According to r²SCAN, an O atom (bonded to 1 Ga and 3 Zn; 3.80 Å from the defect) at interstitial H (charge -1; as a hydroxyl; nearest metals Zn at 2.2 Å, Zn at 2.4 Å, In at 2.8 Å, Ga at 2.9 Å and Zn at 3.1 Å) in InGaZnO4 in the amorphous phase (remark: not checked against measurements; a learned potential made the glass; metals trap two of the electrons, and in HSE06 such forms are almost never as stable as charge +1; includes a lasting rearrangement of the glass; without the cell's charged background, about 0.2 eV higher per unit of positive charge; with the core hole its sign may differ) has an initial-state O 1s binding-energy shift (relative to its element's mean in the defect-free film) of 0.21 eV and an initial-state O 1s binding-energy shift (relative to the same atom without the defect) of 0.04 eV.